Calculated properties

[r²SCAN] gallium zinc oxide (amorphous, 5 Ga per 1 Zn), O vacancy holding one H (charge -1; with two electrons trapped on metals) (remark: not checked against measurements; a learned potential made the glass; with the core hole its sign may differ; some sites include a lasting rearrangement of the glass): scatter (1σ) of the initial-state O 1s binding-energy shift (among 27 sites, each averaged over the O within 4 Å of the defect, relative to the same atoms without it) = 0.06 eV